Relaxed structures from a DFT study of P substituting for Si at the coincidence interface of tetragonal MoSi2(110) with two sheets of graphene

They can include metastable forms and reference structures, such as a clean host or a free molecule. Learned potentials proposed many of the starting structures, and made any amorphous part.

A periodic cell (C52Mo24PSi47), relaxed in r2SCAN+rVV10 with the first 38 atoms held:
124
Lattice="9.0194 0 0 4.4882 7.8234 0 0.1431 -0.2157 21.3268" pbc="T T T"
C 0.229 -0.022 15.705
C 7.858 0.377 15.692
C 2.656 0.578 15.69
C 1.267 0.98 15.689
C 5.082 1.182 15.696
C 3.694 1.58 15.695
C 7.508 1.781 15.691
C 6.119 2.185 15.692
C 9.935 2.381 15.688
C 8.547 2.784 15.687
C 3.344 2.985 15.715
C 10.973 3.387 15.701
C 5.771 3.59 15.687
C 4.384 3.991 15.701
C 8.198 4.189 15.678
C 6.811 4.592 15.677
C 10.623 4.79 15.678
C 9.237 5.19 15.684
C 4.03 5.392 15.701
C 11.661 5.792 15.689
C 6.461 5.994 15.694
C 5.07 6.396 15.718
C 8.884 6.595 15.711
C 7.495 6.999 15.694
C 11.312 7.197 15.695
C 9.923 7.601 15.713
Si 2.821 0.325 19.046
Si 11.767 5.507 19.044
Si 7.336 0.313 19.058
Si 5.017 1.593 19.059
Si 9.534 1.587 19.059
Mo 2.789 2.919 19.106
Mo 7.305 2.905 19.115
Si 5.071 4.234 19.056
Si 9.578 4.234 19.067
Si 7.263 5.503 19.064
Mo 5.035 6.819 19.105
Mo 9.533 6.828 19.109
Si 2.661 0.525 2.226
Si 7.169 0.523 2.229
Si 4.897 1.82 2.227
Si 9.406 1.819 2.227
Mo 2.647 3.126 2.235
Mo 7.154 3.127 2.236
Si 4.902 4.436 2.23
Si 9.414 4.436 2.229
Si 7.14 5.731 2.228
Si 11.651 5.732 2.23
Mo 4.888 7.038 2.23
Mo 9.398 7.042 2.235
Mo 3.765 1.164 4.513
Mo 8.29 1.171 4.492
Si 1.519 2.488 4.479
Si 6.038 2.481 4.486
Si 3.763 3.774 4.489
Si 8.274 3.776 4.49
Mo 6.022 5.087 4.493
Mo 10.535 5.085 4.494
Si 3.771 6.392 4.493
Si 8.284 6.38 4.479
Si 6 7.683 4.458
Si 10.517 7.687 4.489
Mo 2.643 3.101 6.725
Mo 7.16 3.131 6.73
Mo 9.376 7.049 6.726
Mo 4.907 7.052 6.731
P 2.694 0.542 6.766
Si 7.185 0.522 6.773
Si 4.929 1.838 6.761
Si 9.385 1.835 6.775
Si 9.427 4.443 6.774
Si 4.907 4.451 6.771
Si 7.141 5.706 6.775
Si 11.649 5.73 6.772
Mo 3.76 1.149 8.858
Mo 8.289 1.18 8.925
Mo 6.01 5.088 8.922
Mo 10.541 5.084 8.921
Si 6.055 2.491 8.996
Si 10.561 2.502 9.016
Si 3.741 3.745 8.996
Si 8.244 3.768 9.012
Si 8.304 6.383 9.014
Si 12.805 6.409 9.006
Si 5.964 7.664 9.038
Si 10.487 7.678 8.997
C 0.236 -0.098 12.383
C 4.051 0.103 12.387
C 2.662 0.506 12.384
C 6.478 0.703 12.387
C 5.089 1.106 12.391
C 8.906 1.307 12.366
C 7.515 1.708 12.376
C 2.313 1.912 12.387
C 9.945 2.312 12.376
C 4.74 2.51 12.395
C 3.353 2.913 12.394
C 7.166 3.112 12.393
C 5.78 3.512 12.388
C 9.591 3.714 12.373
C 8.204 4.114 12.384
C 3.003 4.316 12.378
C 10.631 4.717 12.361
C 5.427 4.917 12.364
C 4.038 5.32 12.38
C 7.854 5.52 12.382
C 6.466 5.922 12.368
C 10.279 6.123 12.375
C 8.889 6.522 12.388
C 12.706 6.723 12.385
C 11.317 7.125 12.387
C 6.112 7.327 12.381
Mo 3.92 0.958 21.317
Mo 8.432 0.954 21.317
Si 1.68 2.27 21.273
Si 6.189 2.268 21.274
Si 3.898 3.556 21.272
Si 8.408 3.554 21.276
Mo 6.165 4.867 21.319
Mo 10.676 4.868 21.318
Si 3.922 6.18 21.269
Si 8.432 6.182 21.274
Si 6.142 7.466 21.271
Si 10.651 7.466 21.273

A periodic cell (C52Mo24PSi47), relaxed in r2SCAN+rVV10 with the first 38 atoms held:
124
Lattice="9.0194 0 0 4.4882 7.8234 0 0.1431 -0.2157 21.3268" pbc="T T T"
C 0.229 -0.022 15.705
C 7.858 0.377 15.692
C 2.656 0.578 15.69
C 1.267 0.98 15.689
C 5.082 1.182 15.696
C 3.694 1.58 15.695
C 7.508 1.781 15.691
C 6.119 2.185 15.692
C 9.935 2.381 15.688
C 8.547 2.784 15.687
C 3.344 2.985 15.715
C 10.973 3.387 15.701
C 5.771 3.59 15.687
C 4.384 3.991 15.701
C 8.198 4.189 15.678
C 6.811 4.592 15.677
C 10.623 4.79 15.678
C 9.237 5.19 15.684
C 4.03 5.392 15.701
C 11.661 5.792 15.689
C 6.461 5.994 15.694
C 5.07 6.396 15.718
C 8.884 6.595 15.711
C 7.495 6.999 15.694
C 11.312 7.197 15.695
C 9.923 7.601 15.713
Si 2.821 0.325 19.046
Si 11.767 5.507 19.044
Si 7.336 0.313 19.058
Si 5.017 1.593 19.059
Si 9.534 1.587 19.059
Mo 2.789 2.919 19.106
Mo 7.305 2.905 19.115
Si 5.071 4.234 19.056
Si 9.578 4.234 19.067
Si 7.263 5.503 19.064
Mo 5.035 6.819 19.105
Mo 9.533 6.828 19.109
Si 2.66 0.524 2.23
Si 7.17 0.523 2.231
Si 4.897 1.82 2.229
Si 9.407 1.82 2.23
Mo 2.646 3.127 2.231
Mo 7.156 3.127 2.234
Si 4.904 4.435 2.232
Si 9.413 4.435 2.232
Si 7.142 5.731 2.231
Si 11.651 5.731 2.233
Mo 4.89 7.039 2.233
Mo 9.399 7.04 2.231
Mo 3.779 1.171 4.49
Mo 8.29 1.17 4.493
Si 1.525 2.48 4.489
Si 6.038 2.48 4.492
Si 3.763 3.776 4.487
Si 8.275 3.776 4.495
Mo 6.021 5.086 4.494
Mo 10.531 5.082 4.489
Si 3.772 6.392 4.492
Si 8.28 6.389 4.489
Si 6.009 7.688 4.484
Si 10.518 7.685 4.487
Mo 2.642 3.127 6.725
Mo 7.158 3.129 6.743
Mo 9.398 7.034 6.726
Si 2.669 0.528 6.758
Si 7.168 0.532 6.764
Si 4.893 1.816 6.771
Si 9.4 1.815 6.775
Si 4.907 4.43 6.764
Si 9.424 4.442 6.785
Si 7.131 5.727 6.775
Si 11.645 5.727 6.761
Mo 4.871 7.031 6.759
Mo 8.297 1.145 8.926
Mo 3.783 1.162 8.914
Mo 5.983 5.11 8.925
Mo 10.577 5.106 8.932
Si 6.077 2.501 9.005
Si 10.566 2.515 9.003
Si 3.753 3.708 8.995
Si 8.258 3.774 9.032
P 3.835 6.438 9.018
Si 8.315 6.382 9.001
Si 6.053 7.714 8.968
Si 10.463 7.705 8.992
C 8.901 1.339 12.337
C 9.586 3.746 12.347
C 10.626 4.75 12.331
C 5.421 4.95 12.336
C 6.46 5.955 12.336
C 10.273 6.156 12.344
C 6.107 7.36 12.349
C 0.231 -0.065 12.351
C 4.045 0.136 12.359
C 2.657 0.54 12.357
C 6.472 0.736 12.363
C 5.084 1.139 12.368
C 7.509 1.741 12.352
C 2.308 1.945 12.365
C 9.94 2.344 12.351
C 4.735 2.543 12.376
C 3.348 2.946 12.373
C 7.16 3.145 12.371
C 5.774 3.544 12.366
C 8.198 4.146 12.359
C 2.997 4.349 12.352
C 4.032 5.353 12.353
C 7.849 5.553 12.354
C 8.884 6.555 12.359
C 12.7 6.755 12.355
C 11.312 7.158 12.358
Mo 3.92 0.958 21.314
Mo 8.432 0.953 21.316
Si 1.679 2.269 21.275
Si 6.19 2.268 21.277
Si 3.899 3.556 21.275
Si 8.409 3.554 21.278
Mo 6.165 4.867 21.317
Mo 10.676 4.868 21.315
Si 3.923 6.18 21.273
Si 8.431 6.182 21.277
Si 6.143 7.466 21.274
Si 10.652 7.466 21.275

A periodic cell (C52Mo24PSi47), relaxed in r2SCAN+rVV10 with the first 38 atoms held:
124
Lattice="9.0194 0 0 4.4882 7.8234 0 0.1431 -0.2157 21.3268" pbc="T T T"
C 0.229 -0.022 15.705
C 7.858 0.377 15.692
C 2.656 0.578 15.69
C 1.267 0.98 15.689
C 5.082 1.182 15.696
C 3.694 1.58 15.695
C 7.508 1.781 15.691
C 6.119 2.185 15.692
C 9.935 2.381 15.688
C 8.547 2.784 15.687
C 3.344 2.985 15.715
C 10.973 3.387 15.701
C 5.771 3.59 15.687
C 4.384 3.991 15.701
C 8.198 4.189 15.678
C 6.811 4.592 15.677
C 10.623 4.79 15.678
C 9.237 5.19 15.684
C 4.03 5.392 15.701
C 11.661 5.792 15.689
C 6.461 5.994 15.694
C 5.07 6.396 15.718
C 8.884 6.595 15.711
C 7.495 6.999 15.694
C 11.312 7.197 15.695
C 9.923 7.601 15.713
Si 2.821 0.325 19.046
Si 11.767 5.507 19.044
Si 7.336 0.313 19.058
Si 5.017 1.593 19.059
Si 9.534 1.587 19.059
Mo 2.789 2.919 19.106
Mo 7.305 2.905 19.115
Si 5.071 4.234 19.056
Si 9.578 4.234 19.067
Si 7.263 5.503 19.064
Mo 5.035 6.819 19.105
Mo 9.533 6.828 19.109
Si 2.658 0.525 2.23
Si 7.169 0.524 2.229
Si 4.896 1.821 2.229
Si 9.406 1.82 2.23
Mo 2.644 3.128 2.233
Mo 7.154 3.128 2.231
Si 4.902 4.436 2.231
Si 9.413 4.436 2.231
Si 7.139 5.731 2.233
Si 11.651 5.732 2.23
Mo 4.888 7.04 2.231
Mo 9.398 7.04 2.232
Mo 3.779 1.17 4.491
Mo 8.286 1.173 4.49
Si 1.526 2.481 4.49
Si 6.033 2.481 4.488
Si 3.763 3.777 4.493
Si 8.271 3.777 4.487
Mo 6.019 5.084 4.489
Mo 10.53 5.087 4.492
Si 3.768 6.391 4.488
Si 8.28 6.393 4.491
Si 6.006 7.687 4.486
Si 10.518 7.689 4.483
Mo 2.646 3.13 6.741
Mo 7.15 3.129 6.726
Mo 4.884 7.04 6.726
Si 2.655 0.531 6.76
Si 7.178 0.532 6.76
Si 4.888 1.813 6.77
Si 9.4 1.82 6.774
Si 4.911 4.444 6.78
Si 9.416 4.43 6.765
Si 7.133 5.729 6.759
Si 11.64 5.729 6.775
Mo 9.382 7.028 6.754
Mo 3.787 1.124 8.913
Mo 8.287 1.183 8.924
Mo 6.053 5.112 8.925
Mo 10.502 5.108 8.927
Si 1.57 2.508 9.015
Si 6.049 2.512 8.994
Si 8.252 3.722 9.007
Si 3.751 3.767 9.016
Si 3.801 6.397 9.012
P 8.347 6.426 8.999
Si 5.944 7.711 8.991
Si 10.564 7.711 8.967
C 8.906 1.313 12.342
C 9.591 3.721 12.35
C 10.63 4.724 12.336
C 5.427 4.923 12.341
C 6.466 5.929 12.338
C 10.278 6.13 12.348
C 0.236 -0.091 12.359
C 4.051 0.11 12.36
C 2.661 0.513 12.358
C 6.478 0.71 12.369
C 5.089 1.113 12.37
C 7.514 1.715 12.357
C 2.313 1.919 12.367
C 9.945 2.319 12.355
C 4.74 2.517 12.379
C 3.353 2.92 12.377
C 7.166 3.119 12.374
C 5.779 3.518 12.369
C 8.203 4.121 12.358
C 3.002 4.323 12.359
C 4.037 5.327 12.359
C 7.854 5.527 12.353
C 8.889 6.529 12.361
C 12.706 6.729 12.362
C 11.316 7.132 12.365
C 6.112 7.334 12.354
Mo 3.919 0.958 21.314
Mo 8.431 0.954 21.315
Si 1.679 2.27 21.275
Si 6.189 2.268 21.276
Si 3.898 3.556 21.275
Si 8.408 3.554 21.279
Mo 6.165 4.867 21.317
Mo 10.675 4.868 21.316
Si 3.922 6.18 21.273
Si 8.431 6.182 21.276
Si 6.142 7.466 21.273
Si 10.651 7.466 21.275

A slab (C52Mo24PSi47), relaxed in r2SCAN+rVV10 with the first 38 atoms held:
124
Lattice="9.0194 0 0 4.4882 7.8234 0 0 0 30.99" pbc="T T F"
C 7.858 0.377 9.85
C 2.656 0.578 9.848
C 1.267 0.98 9.848
C 7.508 1.781 9.849
C 9.935 2.381 9.847
C 8.547 2.784 9.845
C 5.771 3.59 9.845
C 8.198 4.189 9.836
C 6.811 4.592 9.836
C 10.623 4.79 9.837
C 9.237 5.19 9.842
C 11.661 5.792 9.847
C 5.082 1.182 9.855
C 3.694 1.58 9.854
C 6.119 2.185 9.851
C 3.344 2.985 9.873
C 1.954 3.387 9.86
C 4.384 3.991 9.859
C 4.03 5.392 9.86
C 6.461 5.994 9.852
C 5.07 6.396 9.876
C 8.884 6.595 9.87
C 7.495 6.999 9.852
C 11.312 7.197 9.853
C 9.923 7.601 9.871
C 4.717 7.801 9.863
Si 2.821 0.325 13.205
Si 7.336 0.313 13.216
Si 5.017 1.593 13.217
Si 9.534 1.587 13.218
Si 5.071 4.234 13.215
Si 9.578 4.234 13.225
Si 7.263 5.503 13.223
Si 11.767 5.507 13.202
Mo 2.789 2.919 13.265
Mo 7.305 2.905 13.273
Mo 5.035 6.819 13.263
Mo 9.533 6.828 13.267
C 4.027 0.152 6.486
C 2.639 0.554 6.486
C 6.454 0.754 6.485
C 5.066 1.155 6.486
C 8.881 1.356 6.485
C 7.492 1.757 6.485
C 2.288 1.958 6.486
C 9.919 2.359 6.485
C 4.715 2.559 6.486
C 3.326 2.961 6.486
C 7.141 3.161 6.485
C 5.753 3.563 6.485
C 9.568 3.763 6.484
C 8.18 4.165 6.484
C 2.975 4.365 6.486
C 10.606 4.766 6.485
C 5.402 4.967 6.485
C 4.013 5.368 6.486
C 7.828 5.568 6.485
C 6.44 5.97 6.485
C 10.255 6.17 6.486
C 8.867 6.572 6.486
C 12.682 6.772 6.486
C 11.293 7.173 6.486
C 6.089 7.374 6.486
C 4.701 7.775 6.486
Si 1.679 2.269 15.434
Si 6.189 2.268 15.435
Si 3.899 3.556 15.434
Si 8.409 3.554 15.437
Si 3.923 6.18 15.432
Si 8.431 6.182 15.435
Si 6.143 7.466 15.432
Si 10.652 7.466 15.434
Mo 3.92 0.958 15.472
Mo 8.432 0.954 15.473
Mo 6.166 4.867 15.474
Mo 10.676 4.868 15.472
Si 2.801 0.307 17.716
Si 7.313 0.307 17.716
Si 5.039 1.604 17.716
Si 9.551 1.603 17.716
Mo 2.788 2.912 17.715
Mo 7.299 2.912 17.716
Si 5.046 4.22 17.717
Si 9.557 4.22 17.716
Si 7.284 5.516 17.717
Si 11.796 5.516 17.716
Mo 5.033 6.823 17.716
Mo 9.542 6.824 17.714
Mo 3.92 0.955 19.97
Mo 8.431 0.957 19.973
Si 1.67 2.262 19.976
Si 6.181 2.264 19.974
Si 3.906 3.559 19.973
Si 8.419 3.561 19.969
Mo 6.166 4.868 19.973
Mo 10.676 4.868 19.971
Si 3.916 6.177 19.979
Si 8.422 6.177 19.976
Si 6.152 7.471 19.983
Si 10.66 7.471 19.973
Si 7.319 0.304 22.246
Si 5.032 1.599 22.234
Mo 2.787 2.909 22.21
Mo 7.284 2.903 22.227
Si 5.046 4.228 22.247
Si 9.57 4.228 22.241
Mo 5.035 6.825 22.235
Mo 9.539 6.824 22.21
Si 2.815 0.315 22.271
Si 9.538 1.601 22.258
Si 7.276 5.507 22.258
Si 11.789 5.513 22.261
Mo 3.971 0.985 24.399
Mo 8.393 0.991 24.394
Si 8.466 3.588 24.449
Mo 6.177 4.817 24.394
Mo 10.673 4.866 24.395
Si 1.707 2.257 24.502
P 6.246 2.302 24.48
Si 3.844 3.585 24.497
Si 3.96 6.202 24.529
Si 8.437 6.211 24.502
Si 10.651 7.404 24.497
Si 6.136 7.463 24.538

A slab (C52Mo24PSi47), relaxed in r2SCAN+rVV10 with the first 38 atoms held:
124
Lattice="9.0194 0 0 4.4882 7.8234 0 0 0 30.99" pbc="T T F"
C 7.858 0.377 9.85
C 2.656 0.578 9.848
C 1.267 0.98 9.848
C 7.508 1.781 9.849
C 9.935 2.381 9.847
C 8.547 2.784 9.845
C 5.771 3.59 9.845
C 8.198 4.189 9.836
C 6.811 4.592 9.836
C 10.623 4.79 9.837
C 9.237 5.19 9.842
C 11.661 5.792 9.847
C 5.082 1.182 9.855
C 3.694 1.58 9.854
C 6.119 2.185 9.851
C 3.344 2.985 9.873
C 1.954 3.387 9.86
C 4.384 3.991 9.859
C 4.03 5.392 9.86
C 6.461 5.994 9.852
C 5.07 6.396 9.876
C 8.884 6.595 9.87
C 7.495 6.999 9.852
C 11.312 7.197 9.853
C 9.923 7.601 9.871
C 4.717 7.801 9.863
Si 2.821 0.325 13.205
Si 7.336 0.313 13.216
Si 5.017 1.593 13.217
Si 9.534 1.587 13.218
Si 5.071 4.234 13.215
Si 9.578 4.234 13.225
Si 7.263 5.503 13.223
Si 11.767 5.507 13.202
Mo 2.789 2.919 13.265
Mo 7.305 2.905 13.273
Mo 5.035 6.819 13.263
Mo 9.533 6.828 13.267
C 4.135 0.148 6.484
C 2.746 0.549 6.484
C 6.561 0.75 6.484
C 5.173 1.151 6.484
C 8.988 1.352 6.483
C 7.6 1.753 6.483
C 2.395 1.953 6.484
C 10.026 2.355 6.483
C 4.822 2.555 6.484
C 3.434 2.957 6.485
C 7.249 3.157 6.483
C 5.86 3.559 6.483
C 9.675 3.759 6.482
C 8.287 4.16 6.483
C 3.083 4.361 6.484
C 10.713 4.762 6.484
C 5.509 4.962 6.483
C 4.121 5.364 6.484
C 7.936 5.564 6.483
C 6.548 5.966 6.483
C 10.363 6.166 6.484
C 8.974 6.567 6.484
C 12.789 6.768 6.484
C 11.401 7.169 6.484
C 6.196 7.37 6.484
C 4.808 7.771 6.484
Si 1.679 2.27 15.433
Si 6.189 2.268 15.434
Si 3.899 3.556 15.432
Si 8.408 3.554 15.436
Si 3.922 6.18 15.428
Si 8.432 6.183 15.434
Si 6.142 7.466 15.431
Si 10.651 7.466 15.432
Mo 3.92 0.958 15.474
Mo 8.431 0.954 15.475
Mo 6.165 4.867 15.476
Mo 10.676 4.868 15.475
Si 2.804 0.31 17.714
Si 7.312 0.307 17.716
Si 5.04 1.605 17.714
Si 9.549 1.603 17.714
Mo 2.79 2.911 17.719
Mo 7.297 2.912 17.719
Si 5.045 4.22 17.717
Si 9.557 4.22 17.715
Si 7.283 5.516 17.715
Si 11.794 5.516 17.716
Mo 5.031 6.823 17.713
Mo 9.541 6.827 17.718
Si 6.143 7.467 19.947
Mo 3.908 0.949 19.994
Mo 8.433 0.955 19.974
Si 1.662 2.273 19.968
Si 6.181 2.265 19.974
Si 3.906 3.559 19.978
Si 8.416 3.56 19.978
Mo 6.165 4.871 19.974
Mo 10.677 4.87 19.975
Si 3.915 6.177 19.981
Si 8.427 6.165 19.968
Si 10.658 7.472 19.978
Mo 2.787 2.885 22.211
Mo 7.302 2.915 22.215
Mo 5.051 6.835 22.213
Mo 9.517 6.837 22.211
P 2.839 0.33 22.253
Si 7.328 0.307 22.258
Si 5.071 1.623 22.251
Si 9.527 1.617 22.261
Si 5.053 4.235 22.258
Si 9.571 4.229 22.257
Si 7.283 5.491 22.262
Si 11.79 5.514 22.255
Mo 3.897 0.943 24.345
Mo 8.431 0.954 24.401
Mo 6.162 4.87 24.401
Mo 10.681 4.872 24.393
Si 1.679 2.286 24.517
Si 6.199 2.276 24.506
Si 3.885 3.534 24.502
Si 8.394 3.548 24.501
Si 3.93 6.186 24.492
Si 8.447 6.174 24.517
Si 6.108 7.448 24.542
Si 10.627 7.466 24.502
